Q: What does r2SCAN+rVV10 give for polar orthorhombic Hf0.5Zr0.5O2 with both Si substitution (6.25% of cation sites) and uncompensated O-site vacancies (1.56% of O sites) (stress-free, one quasi-random Hf15Zr15Si2O63 cell, uniform polarization reversal with oxygen crossing the cation planes, through Pbcm)?
A: The V‡ per cation site is 32.74 Å3 and the calculated energy gap (at the transition state) is 2.96 eV.

Q: What does r2SCAN+rVV10 give for polar orthorhombic (Pca21) Hf0.75Zr0.25O2 with Si on 6.25% of the cation sites (stress-free, one quasi-random Hf23Zr7Si2O64 cell)?
A: The cell volume normalised by the number of cation sites is 33.16 Å3 and the avg. polar displacement of anions vs. ideal fluorite lattice sites is 0.217 angstrom.

Task: estimate the r2SCAN+rVV10 result for polar orthorhombic (Pca21) ZrO2 with Sr on 6.25% of the cation sites and Ta on 12.5% of the cation sites (stress-free, one quasi-random Zr26Ta4Sr2O64 cell, uniform polarization reversal through the tetragonal structure) (remark: the tetragonal structure is distorted).
Answer: V‡ per cation site 34.28 Å3 and calculated energy gap (at the transition state) 4.08 eV

Q: What does r2SCAN+rVV10 give for GaN (wurtzite), Mg content 16.7% and Ta content 8.33% of cation sites (stress-free, one quasi-random Ga36Mg8Ta4N48 cell, lowest unconstrained path found for polarization reversal in 48 formula units)?
A: The V‡ per cation site is 24.02 Å3, the c/a ratio at the saddle point is 1.619 and the calculated energy gap (at the transition state) is 2.04 eV.

Task: estimate the r2SCAN+rVV10 result for t-phase Hf0.25Zr0.75O2 (P42/nmc) with 12.5% La (cation-site basis) and 3.12% compensating O vacancies (O-site basis) (stress-free, one quasi-random Zr21Hf7La4O62 cell) (remark: the tetragonal cell is distorted, and is tetragonal only on average).
Answer: cell volume normalised by the number of cation sites 34.66 Å3

Q: What does r2SCAN+rVV10 give for the nonpolar orthorhombic Pbcn polymorph of HfO2 at cation fractions of 3.12% Y and 3.12% P (stress-free, one quasi-random Hf30YPO64 cell)?
A: The cell volume normalised by the number of cation sites is 36.26 Å3.

Task: estimate the r2SCAN+rVV10 result for Pca2₁ Hf0.75Zr0.25O2 with 3.12% Ge on the cation sites (stress-free, one quasi-random Hf23Zr8GeO64 cell, uniform polarization reversal with the polar and spacer layers swapping roles) (remark: another path to the same state is lower).
Answer: V‡ per cation site 35.23 Å3 and calculated energy gap (at the transition state) 4.82 eV

Task: estimate the r2SCAN+rVV10 result for polar orthorhombic (Pca21) Hf0.5Zr0.5O2 ((101) film at +2% biaxial strain, one quasi-random Hf16Zr16O64 cell, uniform polarization reversal with oxygen crossing the cation planes, through Pbcm).
Answer: V‡ per cation site 33.82 Å3 and calculated energy gap (at the transition state) 4.58 eV

Task: estimate the r2SCAN+rVV10 result for polar orthorhombic (Pca21) HfO2 with Y on 12.5% of the cation sites and compensating vacancies on 3.12% of the O sites ((111) film at -2% biaxial strain, one quasi-random Hf28Y4O62 cell).
Answer: cell volume normalised by the number of cation sites 33.24 Å3, avg. polar displacement of anions vs. ideal fluorite lattice sites 0.238 angstrom and σ_∥ (mean in-plane stress, tensile positive) -6.3 GPa

Task: estimate the r2SCAN+rVV10 result for GaN (wurtzite), Be content 12.5% and Ti content 12.5% of cation sites (stress-free, one quasi-random Ga36Be6Ti6N48 cell, lowest unconstrained path found for polarization reversal in 48 formula units).
Answer: V‡ per cation site 22.41 Å3, c/a ratio at the saddle point 1.631 and calculated energy gap (at the transition state) 1.91 eV

Task: estimate the r2SCAN+rVV10 result for Al0.75Sc0.25N (wurtzite), Zn content 8.33% and Ti content 8.33% of cation sites (stress-free, one quasi-random Al28Sc12Ti4Zn4N48 cell, lowest unconstrained path found for polarization reversal in 48 formula units).
Answer: V‡ per cation site 23.17 Å3, c/a ratio at the saddle point 1.515 and calculated energy gap (at the transition state) 1.92 eV

Q: What does r2SCAN+rVV10 give for polar orthorhombic (Pca21) ZrO2 with Al on 12.5% of the cation sites and compensating vacancies on 3.12% of the O sites, with the dopants filling adjacent cation planes in turn, normal to the polar phase's b axis (stress-free, Zr28Al4O62 cell, lowest unconstrained path found for polarization reversal in 32 formula units) (remark: the polar phase is strongly distorted)?
A: The V‡ per cation site is 33.20 Å3 and the calculated energy gap (at the transition state) is 4.07 eV.

Q: What does r2SCAN+rVV10 give for zinc blende Al0.75Sc0.25N co-doped with 8.33% Zn and 8.33% Hf on the cation sites (stress-free, one quasi-random Al28Sc12Hf4Zn4N48 cell)?
A: The cell volume normalised by the number of cation sites is 23.61 Å3.

Q: What does r2SCAN+rVV10 give for antipolar orthorhombic (Pbca) HfO2 with La on 6.25% of the cation sites and compensating vacancies on 1.56% of the O sites (clamped to the polar phase's (001) plane at +1% biaxial strain, in its own lowest orientation, one quasi-random Hf30La2O63 cell)?
A: The cell volume normalised by the number of cation sites is 33.78 Å3 and the σ_∥ (mean in-plane stress, tensile positive) is 2.7 GPa.

Task: estimate the r2SCAN+rVV10 result for wurtzite-structure ZnO with 4.17% cation-site occupancy by gallium and 2.08% charge-compensating metal-site vacancies (stress-free, one quasi-random Zn45Ga2O48 cell, lowest unconstrained path found for polarization reversal in 48 formula units).
Answer: V‡ per cation site 23.84 Å3, c/a ratio at the saddle point 1.606 and calculated energy gap (at the transition state) 1.20 eV

Task: estimate the r2SCAN+rVV10 result for Be/Ti co-doped rocksalt AlN with 25% Be and 25% Ti on the cation sites (stress-free, one quasi-random Al24Be12Ti12N48 cell).
Answer: cell volume normalised by the number of cation sites 16.98 Å3

Q: What does r2SCAN+rVV10 give for AlN (wurtzite), B content 4.17% and La content 4.17% of cation sites (stress-free, one quasi-random Al44B2La2N48 cell, uniform polarization reversal through the layered hexagonal structure)?
A: The V‡ per cation site is 20.28 Å3, the c/a ratio at the saddle point is 1.281 and the calculated energy gap (at the transition state) is 2.97 eV.

Task: estimate the r2SCAN+rVV10 result for GaN (wurtzite), Lu content 33.3% of cation sites ((0001) film at +1% biaxial strain, one quasi-random Ga32Lu16N48 cell, uniform polarization reversal through the layered hexagonal structure).
Answer: V‡ per cation site 24.49 Å3, c/a ratio at the saddle point 1.450 and calculated energy gap (at the transition state) 1.78 eV

Task: estimate the r2SCAN+rVV10 result for nonpolar orthorhombic HfO2 (space group Pbcn) containing uncompensated V_O on 3.12% of the O sites (clamped to the polar phase's (111) plane at +2% biaxial strain, in its own lowest orientation, Hf32O62 cell).
Answer: cell volume normalised by the number of cation sites 35.51 Å3 and σ_∥ (mean in-plane stress, tensile positive) 1.7 GPa

Task: estimate the r2SCAN+rVV10 result for AlN (wurtzite), B content 12.5% and Gd content 12.5% of cation sites (stress-free, one quasi-random Al36B6Gd6N48 cell, uniform polarization reversal through the layered hexagonal structure) (remark: 4f levels left out).
Answer: V‡ per cation site 21.31 Å3, c/a ratio at the saddle point 1.281 and calculated energy gap (at the transition state) 2.60 eV

Task: estimate the r2SCAN+rVV10 result for zinc blende Al0.75Sc0.25N co-doped with 4.17% Mg and 4.17% Zr on the cation sites (stress-free, one quasi-random Al32Sc12Zr2Mg2N48 cell).
Answer: cell volume normalised by the number of cation sites 23.22 Å3

Q: What does r2SCAN+rVV10 give for GaN (wurtzite), Sr content 12.5% and Sn content 12.5% of cation sites (stress-free, one quasi-random Ga36Sr6Sn6N48 cell, lowest unconstrained path found for polarization reversal in 48 formula units)?
A: The V‡ per cation site is 25.81 Å3, the c/a ratio at the saddle point is 1.605 and the calculated energy gap (at the transition state) is 0.55 eV.

Task: estimate the r2SCAN+rVV10 result for polar orthorhombic (Pca21) ZrO2 with La on 6.25% of the cation sites and Nb on 6.25% of the cation sites (clamped to the polar phase's (001) plane at +2% biaxial strain, in its own lowest orientation, one quasi-random Zr28La2Nb2O64 cell).
Answer: cell volume normalised by the number of cation sites 35.35 Å3 and σ_∥ (mean in-plane stress, tensile positive) 5.5 GPa

Q: What does r2SCAN+rVV10 give for orthorhombic (oIII, Pca2_1) Hf0.5Zr0.5O2 with 1.56% of its oxygen sites left vacant without charge compensation (clamped to the polar phase's (001) plane at +2% biaxial strain, in its own lowest orientation, one quasi-random Hf16Zr16O63 cell)?
A: The cell volume normalised by the number of cation sites is 34.24 Å3 and the σ_∥ (mean in-plane stress, tensile positive) is 6.7 GPa.

Q: What does r2SCAN+rVV10 give for Y/Mo co-doped tetragonal HfO2 (P42/nmc) with 6.25% Y and 3.12% Mo on the cation sites (stress-free, one quasi-random Hf29Y2MoO64 cell)?
A: The cell volume normalised by the number of cation sites is 33.30 Å3.

Task: estimate the r2SCAN+rVV10 result for non-polar orthorhombic HfO2 (space group Pbcn) doped with 6.25 cat.% Y and charge-balanced by oxygen vacancies on 1.56% of oxygen sites (clamped to the polar phase's (001) plane at -3% biaxial strain, in its own lowest orientation, one quasi-random Hf30Y2O63 cell).
Answer: cell volume normalised by the number of cation sites 35.75 Å3 and σ_∥ (mean in-plane stress, tensile positive) -6.8 GPa